Computed values

ωB97M-V/C-PCM//B3LYP-D4 predicts that Al–O bond cleavage in AlCl2(H2O)-OAl(OH)2(H2O) (a cluster model of Al2O3) by F⁻ in aqueous solution (3 additional explicit waters, etchant concentration 1 mol/L, via initial coordination of the entering group to the metal) (remark: this method missed its lab check; the metal has fewer neighbors than in many solids, so may react far more easily than its film; the metal may hold too few waters; ωB97M-V's barriers on metals are below measured ones; forms with a further bridge, which can be much lower, were left out) has a Gibbs energy barrier at 25 °C (largest rise from the reactants or any minimum reached first) of 56.3 kJ/mol and a log10 of the Eyring rate per bond in s⁻¹ (25 °C, 1 mol/L of etchant) of 2.9.